Simulation summary

According to r2SCAN meta-GGA, interstitial Ir in amorphous Ru$_{70}$Ta$_{30}$ (relaxed from the largest voids, mean over sites) (remark: this method missed its lab check; a learned potential made the glass; single hops understate the barrier to diffusion) has a barrier of the easiest single hop of 1.93 eV. At the RPBE on r²SCAN geometries level, interstitial Cu in amorphous Ta$_{50}$C$_{25}$N$_{25}$ (relaxed from the largest voids, mean over sites) (remark: the same calculation in r2SCAN missed its lab check; a learned potential made the glass; single hops understate the barrier to diffusion) shows a barrier of the easiest single hop of 1.38 eV and a solution energy at the easiest hop's saddle (against bulk Cu) of 2.13 eV. According to r2SCAN meta-GGA, an extra Cu atom in amorphous Ta50N32O18 (relaxed from the largest voids, mean over sites) (remark: this method missed its lab check; a learned potential made the glass; the glass settled further at some sites; single hops understate the barrier to diffusion) has a barrier of the easiest single hop of 0.76 eV and a solution energy at the easiest hop's saddle (against bulk Cu) of 1.82 eV. According to PBEsol on r²SCAN geometries, an extra Ru atom in amorphous Cu50Ta50 (relaxed from the largest voids, mean over sites) (remark: the same calculation in r2SCAN missed its lab check; a learned potential made the glass; other atoms move most in some hops; single hops understate the barrier to diffusion) has a barrier of the easiest single hop of 1.04 eV. According to RPBE on r²SCAN geometries, interstitial Cu in amorphous Ni$_{50}$Ta$_{50}$ (relaxed from the largest voids, mean over sites) (remark: the same calculation in r2SCAN missed its lab check; a learned potential made the glass; other atoms move most in some hops; single hops understate the barrier to diffusion) has a barrier of the easiest single hop of 1.44 eV. According to r2SCAN meta-GGA, an extra Ir atom in amorphous ZrB2 (relaxed from the largest voids, mean over sites) (remark: this method missed its lab check; a learned potential made the glass; some hops end in hardly any well; other atoms move most in some hops; single hops understate the barrier to diffusion) has a barrier of the easiest single hop of 2.25 eV and a solution energy at the easiest hop's saddle (against bulk Ir) of 1.43 eV. At the RPBE on r²SCAN geometries level, interstitial W in amorphous TaC (relaxed from the largest voids, mean over sites) (remark: the same calculation in r2SCAN missed its lab check; a learned potential made the glass; a lower path may be missing; the glass settled further at some sites; single hops understate the barrier to diffusion) shows a barrier of the easiest single hop of 1.99 eV and a solution energy at the easiest hop's saddle (against bulk W) of 1.81 eV. At the RPBE on r²SCAN geometries level, interstitial W in amorphous W$_{36}$Si$_{14}$N$_{50}$ (relaxed from the largest voids, mean over sites) (remark: the same calculation in r2SCAN missed its lab check; a learned potential made the glass; the glass settled further at some sites; other atoms move most in some hops; single hops understate the barrier to diffusion) shows a barrier of the easiest single hop of 1.58 eV and a solution energy at the easiest hop's saddle (against bulk W) of 2.29 eV. According to r2SCAN meta-GGA, interstitial Al in amorphous WN (relaxed from the largest voids, mean over sites) (remark: this method missed its lab check; a learned potential made the glass; other atoms move most in some hops; some hops don't start from their lowest state; single hops understate the barrier to diffusion) has a barrier of the easiest single hop of 1.46 eV and a solution energy at the easiest hop's saddle (against bulk Al) of 0.67 eV. At the r2SCAN meta-GGA level, interstitial Ru in amorphous Ir$_{45}$Ta$_{55}$ (relaxed from the largest voids, mean over sites) (remark: this method missed its lab check; a learned potential made the glass; single hops understate the barrier to diffusion) shows a barrier of the easiest single hop of 1.46 eV. According to PBEsol on r²SCAN geometries, interstitial Sn in amorphous Cu$_{50}$Ta$_{50}$ (relaxed from the largest voids, mean over sites) (remark: the same calculation in r2SCAN missed its lab check; a learned potential made the glass; other atoms move most in some hops; single hops understate the barrier to diffusion) has a barrier of the easiest single hop of 1.16 eV. At the RPBE on r²SCAN geometries level, interstitial Ag in amorphous Ru$_{80}$P$_{20}$ (relaxed from the largest voids, mean over sites) (remark: the same calculation in r2SCAN missed its lab check; a learned potential made the glass; single hops understate the barrier to diffusion) shows a barrier of the easiest single hop of 1.61 eV. At the r2SCAN meta-GGA level, interstitial Nb in amorphous Ta$_4$N$_5$ (relaxed from the largest voids, mean over sites) (remark: this method missed its lab check; a learned potential made the glass; single hops understate the barrier to diffusion) shows a barrier of the easiest single hop of 1.99 eV and a solution energy at the easiest hop's saddle (against bulk Nb) of 1.69 eV. At the RPBE on r²SCAN geometries level, an extra Mo atom in amorphous Ta75Si25 (relaxed from the largest voids, mean over sites) (remark: the same calculation in r2SCAN missed its lab check; a learned potential made the glass; single hops understate the barrier to diffusion) shows a barrier of the easiest single hop of 1.26 eV and a solution energy at the easiest hop's saddle (against bulk Mo) of 2.33 eV. At the RPBE on r²SCAN geometries level, interstitial Sn in amorphous Ta$_{50}$Si$_{20}$N$_{30}$ (relaxed from the largest voids, mean over sites) (remark: the same calculation in r2SCAN missed its lab check; a learned potential made the glass; single hops understate the barrier to diffusion) shows a barrier of the easiest single hop of 1.68 eV and a solution energy at the easiest hop's saddle (against bulk Sn) of 3.46 eV. At the RPBE on r²SCAN geometries level, interstitial Hf in amorphous Ta$_2$N (relaxed from the largest voids, mean over sites) (remark: the same calculation in r2SCAN missed its lab check; a learned potential made the glass; other atoms move most in some hops; the glass settled further at some sites; single hops understate the barrier to diffusion) shows a barrier of the easiest single hop of 2.22 eV and a solution energy at the easiest hop's saddle (against bulk Hf) of 1.79 eV. At the PBEsol on r²SCAN geometries level, an extra Ir atom in amorphous Hf41Si11N48 (relaxed from the largest voids, mean over sites) (remark: the same calculation in r2SCAN missed its lab check; a learned potential made the glass; single hops understate the barrier to diffusion) shows a barrier of the easiest single hop of 1.91 eV and a solution energy at the easiest hop's saddle (against bulk Ir) of 1.26 eV. According to RPBE on r²SCAN geometries, interstitial W in amorphous TiSi (relaxed from the largest voids, mean over sites) (remark: the same calculation in r2SCAN missed its lab check; a learned potential made the glass; single hops understate the barrier to diffusion) has a barrier of the easiest single hop of 1.57 eV and a solution energy at the easiest hop's saddle (against bulk W) of 1.97 eV. According to PBEsol on r²SCAN geometries, an extra Mo atom in amorphous Hf41Si11N48 (relaxed from the largest voids, mean over sites) (remark: the same calculation in r2SCAN missed its lab check; a learned potential made the glass; single hops understate the barrier to diffusion) has a barrier of the easiest single hop of 1.68 eV and a solution energy at the easiest hop's saddle (against bulk Mo) of 2.62 eV. According to PBEsol on r²SCAN geometries, interstitial Ir in amorphous Ru$_{50}$Ti$_{50}$ (relaxed from the largest voids, mean over sites) (remark: the same calculation in r2SCAN missed its lab check; a learned potential made the glass; single hops understate the barrier to diffusion) has a barrier of the easiest single hop of 1.36 eV. According to r2SCAN meta-GGA, an extra K atom in amorphous TaN (relaxed from the largest voids, mean over sites) (remark: this method missed its lab check; a learned potential made the glass; the glass settled further at some sites; other atoms move most in some hops; single hops understate the barrier to diffusion) has a barrier of the easiest single hop of 2.72 eV and a solution energy at the easiest hop's saddle (against bulk K) of 4.97 eV. According to RPBE on r²SCAN geometries, an extra Al atom in amorphous Ti38B25N37 (relaxed from the largest voids, mean over sites) (remark: the same calculation in r2SCAN missed its lab check; a learned potential made the glass; some hops end in hardly any well; other atoms move most in some hops; single hops understate the barrier to diffusion) has a barrier of the easiest single hop of 1.61 eV and a solution energy at the easiest hop's saddle (against bulk Al) of 1.76 eV. According to RPBE on r²SCAN geometries, interstitial Ru in amorphous Ta$_{75}$Si$_{25}$ (relaxed from the largest voids, mean over sites) (remark: the same calculation in r2SCAN missed its lab check; a learned potential made the glass; some hops don't start from their lowest state; single hops understate the barrier to diffusion) has a barrier of the easiest single hop of 0.97 eV and a solution energy at the easiest hop's saddle (against bulk Ru) of 1.24 eV. At the PBEsol on r²SCAN geometries level, interstitial Ir in amorphous Ni$_{50}$Ta$_{50}$ (relaxed from the largest voids, mean over sites) (remark: the same calculation in r2SCAN missed its lab check; a learned potential made the glass; single hops understate the barrier to diffusion) shows a barrier of the easiest single hop of 1.71 eV.